First-principles data

HSE06 hybrid DFT predicts that ScPd6Sn2 in P-62m has an average volume per atom of 16.8 A^3/atom.
TM gives In₂IrLa in Cmcm, #63 (remark: doubtful: it includes the strain energy of another functional's geometry) an enthalpy of formation of -0.49 eV atom⁻¹.
r2SCAN+rVV10 predicts that GaNi₂PtSc₄ in R3̄m, #166 has an average volume per atom of 16.8 A^3/atom.
DFT (PBEsol) gives HfTe5 in Cmcm (on the lattice of CrTe5) a D(E) averaged from about 0.4 eV below to about 0.4 eV above EF of 0.188 states/eV per atom.